* F-43m InSb(110) deposited on P4_2/mnm TiO2(110): r2SCAN+rVV10 with HSE06 band edges (remark: this method missed its lab check) ΔEc (film relative to the substrate) -0.31 eV
* FePt3Ga in C2/c: r2SCAN meta-GGA quadrupole asymmetry parameter for iron 0.11
* Sr3AuSn3 in C2/m: r2SCAN meta-GGA EFG Vzz (Au) 20.7 ×10²¹ V/m², quadrupole asymmetry parameter for gold 0.19, absolute value of the nuclear quadrupole coupling constant of gold 274 MHz, max. NQR freq. (Au) 138 MHz
* V2CrB2 in P4/mbm: r2SCAN meta-GGA mean-field ordering temperature 397 K, Weiss temperature 397 K
* Tl3RuCl7 in Cm: r2SCAN+rVV10 shifted to the HSE06 gap optical absorption coefficient for vertical transitions at a wavelength of 589 nm 28 per μm
* Ba3Ca2Si2N6 in C2/c, Ca_Ba center, 4e site at (0, 0.1, 0.25), most favorable growth conditions for the defect: r2SCAN with HSE06 band edges formation energy with the Fermi level at midgap 0.32 eV
* BaRhTaO6 in P312: r2SCAN shifted to the HSE06 gap refractive index at 589 nm 1.41
* TiGeO4 in P2_1/c, Al_Ti center, Δμ at the growth limit of lowest defect ΔHf: r2SCAN with HSE06 band edges ΔEf(q = 0) with the Fermi energy at the VBM 1.37 eV
* MnAu5Zn6 in Immm: r2SCAN + spin-orbit coupling Mn orbital moment for magnetization along the b axis 0.005 μ_B, Mn orbital moment for magnetization along the a axis 0.000 μ_B
* MnRu2As in Fm-3m: r2SCAN + spin-orbit coupling Mn orbital moment for magnetization along [1 1 −1] 0.025 μ_B, Mn orbital moment for magnetization along [1 −1 0] 0.027 μ_B
* Fd-3m C(100) deposited on R-3 CaSnF6(11-20): r2SCAN+rVV10 with HSE06 band edges ΔEv (film relative to the substrate) 3.86 eV, ΔEc (film relative to the substrate) 1.19 eV
* amorphous As20Sb11Te69: r2SCAN with HSE06's shift (remark: a learned potential made the glass; this method failed a lab check: Tauc gap, between like materials) calculated Tauc gap 0.674 eV
* BaAu2F12 in P-4m2: r2SCAN+rVV10 absolute value of the nuclear quadrupole coupling constant of gold 68.8 MHz, max. NQR freq. (Au) 34.9 MHz
* R-3m Bi2Te3(0001) deposited on Pnnm Bi2O2S(110): r2SCAN+rVV10 with HSE06 band edges ΔEv (film relative to the substrate) -0.08 eV, ΔEc (film relative to the substrate) -1.22 eV
* P63/mmc Zr2InN(0001) on Cmc21 Bi2SiO5(100): r2SCAN+rVV10 with HSE06 band edges (remark: this method failed a lab check: a barrier's change between two metals on one substrate) Ec − EF at the interface 1.22 eV
* WO(P2O7) in Pnma: r2SCAN shifted to the HSE06 gap E_onset (direct absorption, α = 10/μm) 4.55 eV